Computed values

r²SCAN+D4 predicts that In3Ga2P3As2 (R3m) (at 1 GPa) has a volume per atom of 24 A^3/atom.